DFT results

With SevenNet-0 (machine-learned potential), we obtain for Ba2SrMgO (space group P4/mmm, #123) (remark: doubtful: the cell and its end members may not have kept one structure) an energy of mixing from Ba3MgO and Sr3MgO in the Pm-3m structure of -3.711 meV/atom.